Computed values

Task: estimate the GW (G0W0@r²SCAN) result for a neutral N interstitial in GaAl4B3N8 in Cm (48-atom cell).
Answer: calculated widest gap near the Fermi level 2.630 eV and calculated gap between filled and empty levels 2.510 eV